First-principles data

Zr3As2O3 (space group Cmcm) by DFT (LDA) => calculated E_g^dir 0.269 eV
CsNaLiTaS4 (space group I-4), at 1 GPa by hybrid DFT (HSE06) => volume per atom 27.0 A^3/atom